DFT results

| compound | space group | case | functional | theoretical E$_{gap}$ at the surface [eV] |
|---|---|---|---|---|
| ordered SnTe$_{0.2}$Se$_{0.8}$ | I4 | (100)-oriented surface, terminated by half a plane of SnTe over SnSe | r²SCAN+rVV10 | 0.45 |